Calculated properties

Within r2SCAN meta-GGA, C at the Σ5 (210)[001] symmetric tilt grain boundary in bcc Mo (1.13 solute atoms per nm²) (remark: this method missed its lab check) is found to have a ΔE_seg of the lowest-energy segregation site vs. the most stable bulk Mo site (negative = favourable) of -2.31 eV.